- a-InGaZnO$_4$ (cooling rate 270 K/ps), O atom (of a hydroxyl; neighbours In at 2.15 Å (which has 5 O), In at 2.19 Å (6 O); H at 0.972 Å; 0.97 Å from the defect) at interstitial H (charge +1; as a hydroxyl; nearest metals Zn at 2.6 Å, In at 2.6 Å, In at 2.7 Å, Ga at 3.4 Å and Ga at 3.4 Å): HSE06 ΔSCF on r²SCAN geometries (remark: a learned potential made the glass; without the cell's charged background, about 0.2 eV higher per unit of positive charge) O 1s core-level binding energy shift relative to the O average in the defect-free film 1.78 eV